DFT results

## Li5SbO5 (space group C2/m)
r2SCAN results
remark: has imaginary modes
most imaginary phonon frequency: -43 cm-1
highest phonon frequency: 818 cm-1
highest longitudinal phonon frequency at gamma: 818 cm-1